Computed values

Mo₃RuSi₄ in P-6m2, no. 187 | AM05 (remark: doubtful: it includes the strain energy of another functional's geometry) | enthalpy of mixing ΔH_mix from the P-6m2 end members RuSi and MoSi: -36.18 meV/atom